Simulation summary

| Crystal | Space group | Method | Remark | net spin moment [Bohr magnetons per atom] |
|---|---|---|---|---|
| tetragonal Hf1 Mg2 Te4 | #91 | r2SCAN+rVV10 | - | 0.00 |
| hexagonal Bi3 Sc3 Zr2 | #193 | r2SCAN+rVV10 | - | 0.00 |
| trigonal Cu1 Ge1 Ni2 Te8 | #164 | r2SCAN+rVV10 | - | 0.00 |
| rhombohedral Ag3 Cs3 Sb2 | #166 | r2SCAN+rVV10 | - | 0.00 |
| orthorhombic F11 N1 Ta2 Zn2 | #65 | HSE06 | - | 0.00 |
| tetragonal Ac3 Ag1 S2 | #129 | r2SCAN+rVV10 | - | 0.00 |
| rhombohedral F2 H1 Li1 Mg10 O10 | #166 | r2SCAN+rVV10 | - | 0.00 |
| trigonal N34 Sc39 | #164 | r²SCAN | - | 0.00 |
| BiInO3 | R-3 | vdW-DF3-opt2 | - | 0.00 |
| rhombohedral Al7 Cr3 Te14 | #148 | r2SCAN+rVV10 | the magnetic order is undecided | 0.46 |
| monoclinic Fe1 Ge2 Y1 | #11 | r²SCAN | - | 0.00 |
| orthorhombic O3 Pb1 Sn1 | #46 | r²SCAN | - | 0.00 |
| monoclinic Cl2 S1 Zn1 | #5 | r²SCAN | - | 0.00 |
| tetragonal Li2 Nb1 Ni5 Sb2 | #139 | r²SCAN | - | 0.00 |
| tetragonal Co2 Ir1 Ta1 | #139 | r²SCAN | - | 0.21 |
| trigonal C1 In1 Sb1 Zr2 | #156 | r²SCAN | - | 0.00 |
| monoclinic Ga1 O6 Sc3 | #11 | r2SCAN+rVV10 | - | 0.00 |
| orthorhombic Li4 Mg1 N3 Y1 | #21 | r²SCAN | - | 0.00 |
| triclinic Nb2 O7 Ti1 | #2 | r²SCAN | - | 0.00 |
| Rb3NaMg6Sn2O12 | C2/m | r²SCAN | - | 0.00 |
| tetragonal Ba1 Cu1 Ga1 O3 Se1 Sr1 | #129 | HSE06+D3 | - | 0.00 |
| monoclinic Ge4 K1 Ni4 Sc16 Te16 | #10 | r2SCAN+rVV10 | - | 0.00 |
| rhombohedral Mg1 N4 W2 | #166 | r²SCAN | - | 0.00 |
| TaVB2 | Cmcm | GGA-PBEsol | - | 0.00 |
| trigonal Sn1 Sr1 Te2 | #164 | r²SCAN | - | 0.00 |
| Ni3RhPt2 | Cmmm | r²SCAN | - | 0.72 |
| orthorhombic Al1 Cu9 | #59 | r²SCAN | - | 0.00 |
| tetragonal As1 Nb1 | #109 | r2SCAN+rVV10 | - | 0.00 |
| B4AsP3 | P63mc | r2SCAN+rVV10 | - | 0.00 |
| tetragonal Al2 Mg2 N4 Sr1 | #83 | r²SCAN | - | 0.00 |
| triclinic Ga5 Ir1 O12 Sc2 | #2 | r²SCAN | - | 0.00 |
| monoclinic Hf1 O4 Pd1 | #13 | r²SCAN | - | 0.00 |